Q: What does HISS give for amorphous Ga₂O₃ containing one interstitial N₂ molecule (remark: a learned potential made the glass; not checked against measurements; a lower hop is often missed; one hop doesn't show how mobile it is)?
A: The standard deviation over sites beside voids of the lowest single-hop barrier (charge 0, N2 moves to another place) is 0.75 eV.

Task: estimate the r2SCAN result for an interstitial N₂ molecule in amorphous In-Ga-Zn oxide (In:Ga:Zn = 2:1:3) (remark: a learned potential made the glass; not checked against measurements; a lower hop is often missed; one hop doesn't show how mobile it is).
Answer: standard deviation over sites beside voids of the lowest single-hop barrier (charge 0, N2 moves to another place) 0.54 eV